Computed values

Crystal & Case & Functional & Remark & Result \\
\hline
Ag diffusing along the Ir(111)/TiN(111) CSL interface (Ti termination) & matched at 16:13 surface cells, rotated by 13.9°, TiN strained by 0.8% and 0.8% & RPBE & the same calculation in r2SCAN missed its lab check; an idealized interface & energy of substitutional Ag relative to the lowest-energy Ag configuration there 0.00 eV \\
Ag diffusion along the (11-22)[1-100] symmetric tilt grain boundary in hcp Ru & - & DFT (r2SCAN) & this method missed its lab check & energy of substitutional Ag relative to the lowest-energy Ag configuration there 0.00 eV; energy of the Ag–vacancy pair on the Ru lattice sites above the Ag ground-state configuration there 1.88 eV \\